Computed values

orthorhombic SnSi3GeC5 (space group C2221, No. 20) / r²SCAN / energy of mixing from SnSi4C5 and SnGe4C5 in the I-4m2 structure 4.241 meV/atom
Sn2Si3Ge5C10 (space group C2) / HSE06 (remark: doubtful: it includes the strain energy of another functional's geometry) / energy of mixing from SnSi4C5 and SnGe4C5 in the I-4m2 structure 10.29 meV/atom